With HSE06 ΔSCF on r²SCAN geometries, we obtain for the complex formed by an Y dopant on a La site and a Zr dopant on a La site in hexagonal lanthanum oxide (charge -1, atom: O with 1 Zr at 2.16 Å, 1 Y at 2.21 Å and 2 La at 2.42 Å, 2.2 Å from the defect) (remark: such values missed their lab check) a core-level O 1s binding-energy shift (relative to the same site in the perfect crystal) of -0.07 eV and a core-level O 1s binding-energy shift (relative to the mean over O's sites in the perfect crystal) of 0.06 eV.

With PBEsol ΔSCF on HSE06 geometries, we obtain for an added O atom (bonded to 1 O at 1.45 Å, 1 Ga at 1.87 Å and 1 Zn at 2.00 Å; 1.7 Å into the amorphous InGaZnO4 from the interface) at interstitial O (charge 0; 1.7 Å into the amorphous InGaZnO4 from the interface) in a stack of amorphous SiO2 on amorphous InGaZnO4 (remark: atoms' shifts narrowly missed their lab check; one small model of the interface; a final state kept from drawing electrons into an empty level) a core-level O 1s binding-energy shift (relative to the mean line inside the amorphous InGaZnO4 without the defect) of 2.04 eV, an initial-state part of the O 1s shift (relative to the mean line inside the amorphous InGaZnO4 without the defect) of 1.46 eV and a final-state (screening) part of the O 1s shift (relative to the mean line inside the amorphous InGaZnO4 without the defect) of 0.58 eV.

Calculations on an O atom (neighbours Ga at 1.84 Å (which has 4 O), Ga at 1.88 Å (4 O), In at 2.15 Å (6 O)) in amorphous In-Ga-Zn oxide (In:Ga:Zn = 1:4:1) (defect-free, quenched sample 8) with HSE06 ΔSCF on r²SCAN geometries (remark: not checked against measurements; a learned potential made the glass) yield a core-level O 1s binding-energy shift (relative to its element's mean in the defect-free film) of -0.13 eV.

Calculations on an O atom (bonded to C; one of 2 alike) of intact adsorbed Co(CO)3(NO) on non-crystalline HfO2 carrying 6.7 OH per nm² of surface (coverage 0.84 per nm²) with PBEsol ΔSCF on r²SCAN+rVV10 geometries (remark: not checked against measurements; one small patch, and a learned potential made the glass; less sure, as electrons probably drifted into a level that the hole pulls down) yield a core-level O 1s binding-energy shift (relative to O bonded to C in gaseous Co(CO)3(NO)) of -1.12 eV.

Calculations on an O atom (in C5H5F3O2; bonded to C, and to Si of the surface; accepting an H bond from O) of reacted trifluoroacetylacetone (enol) (turned into C6H8F3O2 (with CH3 from the slab, on Si)) on trimethylsilylated α-cristobalite SiO2(101) (2.4 OSiMe3/nm², 2.4 OH/nm²) (coverage 0.61 per nm²) with PBEsol ΔSCF on r²SCAN+rVV10 geometries (remark: not checked against measurements; one of several forms of this termination; other products may be lower) yield a core-level O 1s binding-energy shift (relative to O bonded to C in gaseous Htfac) of -1.04 eV.

With LAK ΔSCF on r²SCAN geometries, we obtain for an O atom (neighbours Ga at 1.87 Å (which has 4 O), In at 2.11 Å (5 O), In at 2.19 Å (6 O); 2.53 Å from the defect) at an O vacancy (charge +2; the missing O was bonded to 3 Ga; nearest metals Ga at 1.9 Å, Ga at 2.2 Å, Ga at 2.6 Å, In at 2.8 Å and Ga at 3.1 Å) in a-InGaO (In:Ga = 1:2) (remark: not checked against measurements; a learned potential made the glass; includes a lasting rearrangement of the glass; without the cell's charged background, about 0.2 eV higher per unit of positive charge) a core-level O 1s binding-energy shift (relative to its element's mean in the defect-free film) of 0.30 eV.

With r²SCAN ΔSCF, we obtain for the O atom (of those within 4 Å) whose 1s level changes most at an O vacancy (charge 0) in a-InGaO (In:Ga = 3:1) (remark: not checked against measurements; a learned potential made the glass; some sites may ionize in a larger cell; some sites aren't minima in HSE06; some sites include a lasting rearrangement of the glass) a core-level O 1s binding-energy shift (relative to its element's mean in the defect-free film, mean over 28 sites) of 0.01 eV, a core-level O 1s binding-energy shift (relative to its element's mean in the defect-free film, lowest of 28 sites) of -1.50 eV, a core-level O 1s binding-energy shift (relative to its element's mean in the defect-free film, highest of 28 sites) of 0.62 eV, a scatter (1σ) of the core-level O 1s binding-energy shift (over 28 sites) of 0.39 eV, a core-level O 1s binding-energy shift (relative to its element's mean in the defect-free film, mean over the 10 sites where it's bonded to 2 In and 1 Ga) of -0.02 eV and a core-level O 1s binding-energy shift (relative to its element's mean in the defect-free film, mean over the 3 sites where it's bonded to 2 In and 2 Ga) of 0.17 eV.

With LAK ΔSCF on r²SCAN geometries, we obtain for an O atom (of a hydroxyl; neighbours Zn at 2.00 Å (which has 4 O), Zn at 2.03 Å (4 O), Zn at 2.11 Å (4 O); H at 0.986 Å; 0.99 Å from the defect) at interstitial H (charge -1; as a hydroxyl; nearest metals Zn at 2.4 Å, Zn at 2.5 Å, Zn at 2.5 Å, Ga at 2.5 Å and Zn at 2.9 Å) in amorphous In-Ga-Zn oxide (In:Ga:Zn = 1:1:2) (remark: a learned potential made the glass; it may ionize in a larger cell; metals trap two of the electrons, and in HSE06 such forms are almost never as stable as charge +1; without the cell's charged background, about 0.2 eV higher per unit of positive charge) a core-level O 1s binding-energy shift (relative to its element's mean in the defect-free film) of 0.72 eV.

With PBEsol ΔSCF on HSE06 geometries, we obtain for an O atom (bonded to 2 Zr at 2.06 to 2.22 Å and 2 Hf at 2.11 to 2.38 Å; 2.7 Å from the defect's centre; 2.9 Å into the orthorhombic Hf0.5Zr0.5O2 from the interface) at an O vacancy (charge +2; 4.5 Å into the orthorhombic Hf0.5Zr0.5O2 from the interface) in a stack of orthorhombic Hf0.5Zr0.5O2(100) on amorphous SiO2 (remark: atoms' shifts narrowly missed their lab check; one small model of the interface; the alloy is an ordered stand-in) a core-level O 1s binding-energy shift (relative to the same atom without the defect) of 0.51 eV, an initial-state part of the O 1s shift (relative to the same atom without the defect) of 0.53 eV and a final-state (screening) part of the O 1s shift (relative to the same atom without the defect) of -0.02 eV.

Calculations on an O atom (neighbours In at 2.11 Å (which has 6 O), In at 2.11 Å (6 O), In at 2.27 Å (6 O), In at 2.64 Å (6 O)) in a-In2O3 (defect-free, quenched sample 5) with LAK ΔSCF on r²SCAN geometries (remark: not checked against measurements; a learned potential made the glass) yield a core-level O 1s binding-energy shift (relative to its element's mean in the defect-free film) of -0.12 eV.

With r²SCAN ΔSCF on r²SCAN+rVV10 geometries, we obtain for an O atom (bonded to H and C, and to Ga of the surface; donating an H bond to O) of intact adsorbed iPrOH on bare β-Ga2O3(010) (coverage 0.73 per nm²) (remark: not checked against measurements; the surface is metastable, as it has a lower form) a core-level O 1s binding-energy shift (relative to O bonded to H and C in gaseous iPrOH) of 0.13 eV, an initial-state part of the O 1s shift (relative to O bonded to H and C in gaseous iPrOH) of 2.19 eV and a final-state (screening) part of the O 1s shift (relative to O bonded to H and C in gaseous iPrOH) of -2.06 eV.

With r²SCAN ΔSCF on r²SCAN+rVV10 geometries, we obtain for an O atom (in CH3O3S; bonded to S; accepting an H bond from O) of reacted MeSO3H (split into CH3O3S (on Ti) and H (on O)) on hydroxylated anatase TiO2 (001) facet with 4.7 singly coordinated OH groups per nm² (coverage 0.78 per nm²) (remark: not checked against measurements; the real surface's full reconstruction is left out; other products may be lower) a core-level O 1s binding-energy shift (relative to O bonded to S in gaseous MeSO3H) of -0.70 eV, an initial-state part of the O 1s shift (relative to O bonded to S in gaseous MeSO3H) of 0.83 eV and a final-state (screening) part of the O 1s shift (relative to O bonded to S in gaseous MeSO3H) of -1.53 eV.